First-principles data

HSE06 on r2SCAN geometries run on a-InGaZnO4 (low density, 4.75 g/cc), O atom (bonded to 3 In at 2.04 to 2.13 Å) (the higher in coupling of 2 such), defect-free, quenched sample 4 (remark: such values missed their lab check; a learned potential made the glass) finished: C_Q(¹⁷O) = 5.47 MHz